Compound & System & Functional & Remark & Result \\
\hline
Mo(110), with half a layer of O in threefold hollows (2×1) & N atom (in C2H6N; bonded to 2 C, and to 2 Mo of the surface) of reacted ZrCp(NMe2)3 (split into C9H17N2Zr (on Mo and O) and C2H6N (on Mo)), coverage 0.89 per nm² & r2SCAN ΔSCF on r2SCAN+rVV10 geometries & its lab check passed, but had no case like this; other products may be lower & N 1s core-level binding energy relative to E_F (calibrated against one experimental peak) 398.26 eV \\
reaction Ir(Me-amd)* + H* → Ir* + HMe-amd* on Ir(111) & HMe-amd: N,N'-dimethylacetamidine, Me-amd: N,N'-dimethylacetamidinate & harmonic transition-state theory on RPBE//rev-vdW-DF2 & the saddle is only one stage's, and another may be higher; DFT didn't follow the whole path & log10(k_f/s⁻¹) at 200 °C, per site at unit coverages -10.1; log10(k_f/s⁻¹) at 300 °C, per site at unit coverages -6.4; log10(k_f/s⁻¹) at 400 °C, per site at unit coverages -3.8; log10 of the reverse reaction rate per site in s⁻¹ at unit coverages and 300 °C 8.8 \\
an O vacancy near the interface of amorphous HfO2 on amorphous InGaZnO4 & 6.4 Å into the amorphous InGaZnO4 from interface 1, at a site bonded to 1 Ga + 2 In + 1 Zn, Fermi level at the VBM of amorphous InGaZnO4, against O2 molecules & r2SCAN meta-GGA & one site in one model; not checked against measurements & formation energy, charge state +1 3.19 eV; formation energy, charge state 0 4.34 eV \\
gas-phase reaction TiBr4 → TiBr3 + Br & - & ωB97M-V//PBE0-D3(BJ) & not checked against measurements; unsure, as CCSD(T) disagrees & ΔH_298K of reaction 271.9 kJ/mol \\